DFT results

HgSnSe (Cmme), neutral Se-on-Sn antisite, 24-atom cell by rev-vdW-DF2 (remark: doubtful: the cell's symmetry or starting geometry may have kept it from a lower structure) -> density of states within about 0.4 eV of the Fermi level 0.277 states/eV per atom
Pb₂CdSnTe₄ (#99), (110) face, film thickness 15.8 Å by DFT-r2SCAN -> surface energy 0.18 J/m2
W₂CoPt (#139), (100) face, film thickness 5.6 Å by BLYP -> work function 4.25 eV
TiTa₆W₅ (#71), neutral Ti on the W site (site 1 of 3), 24-atom supercell, elemental reference states by DFT-r2SCAN -> formation energy 0.37 eV
CaB₂C₂ (#140) by AM05 -> mean electron effective mass 0.52 m_e
MnRhNiGa (#216) by DFT-r2SCAN -> density of states within about 0.4 eV of the Fermi level 0.329 states/eV per atom, spin polarisation near the Fermi level 10.61 %, largest spin moment on one atom 3.858 μB
Sc2SiTe (R-3m), (10-10) surface, 5.7 Å film by DFT (LDA) -> computed band gap 0.00 eV
Cd₄S₃Te (#6), In substitutional on Cd (site 2 of 4), on 1 of 16 sublattice sites by r2SCAN+D4 -> substitution energy 0.96 eV
ScTiNi2 (P4/mmm) by DFT-HSE06 (remark: doubtful: it includes the strain energy of another functional's geometry) -> formation energy -0.42 eV/atom
MgTiO3 (P-1), (010) surface, 9.7 Å film by DFT-PBEsol -> ionization energy 7.31 eV
Y2Ru3Cu (R-3m) by DFT-r2SCAN -> density of states within about 0.4 eV of the Fermi level 0.919 states/eV per atom
Ti₃Te₄ (#12), (110) face, film thickness 3.6 Å by DFT (LDA) -> density of states within about 0.2 eV of the Fermi level 1.895 states/eV per atom